orthorhombic MnPt2Al intermetallic in Cmmm, #65, +2% biaxial strain in the (010) plane; HSE06 hybrid DFT (remark: not the ground state); magnetic moment: 1.16 μ_B/atom
rhombohedral MgVN2 (magnesium vanadium nitride) in R-3m, #166, spins ferromagnetic; HSE06 hybrid DFT; magnetic moment: 0.25 μ_B/atom
Ca2Co3Au in R-3m; HSEsol; magnetic moment: 0.74 μ_B/atom
monoclinic NbVS4 (niobium vanadium sulfide) in C2/m, #12; r2SCAN+D3(BJ); magnetic moment: 0.31 μ_B/atom
monoclinic CrTaN2 (chromium tantalum nitride) in Cm, #8; DFT (PBEsol); magnetic moment: 0.00 μ_B/atom
orthorhombic AuCeOS in Cmme, #67; r2SCAN meta-GGA; magnetic moment: 0.24 μ_B/atom
trigonal Sr3NbFe2S9 (strontium niobium iron sulfide) in P-3m1, #164; DFT (PBEsol); magnetic moment: 0.43 μ_B/atom
EuZnSbF in P4/nmm, +0.75% shear strain between [001] and [100]; HSE06 hybrid DFT; magnetic moment: 1.75 μ_B/atom
monoclinic Mn3Pd11 intermetallic in C2/m, #12, on the lattice of Mn3Au11; DFT (PBEsol); magnetic moment: 1.06 μ_B/atom
tetragonal ZrCo2Al intermetallic in P4/mmm, #123, P4/mmm order with 67% unlike pairs; HSE06 hybrid DFT; magnetic moment: 0.28 μ_B/atom; vs experiment: ZrCo2Al (L2_1, Fm-3m): saturation moment per atom = 0.15 μB
B2 PdMn in Pm-3m, #221, +2.4% biaxial strain in the (001) plane; r2SCAN meta-GGA (remark: not the ground state); magnetic moment: 2.27 μ_B/atom
orthorhombic Ca3MnN3 (calcium manganese nitride) in Cmcm, #63; MS1 (remark: not the ground state); magnetic moment: 0.29 μ_B/atom
tetragonal CuBa2Si2O7 in P-421m, #113; AK13; magnetic moment: 0.08 μ_B/atom
orthorhombic Ni5Au3 intermetallic in Cmmm, #65; PBEsol+SOC; magnetic moment: 0.26 μ_B/atom
tetragonal Rb3MnO4 (rubidium manganese oxide) in I-42m, #121, at 1 GPa; HSE06 hybrid DFT; magnetic moment: 0.25 μ_B/atom
Ta2CrS6 in P-31m; rev-vdW-DF2; magnetic moment: 0.22 μ_B/atom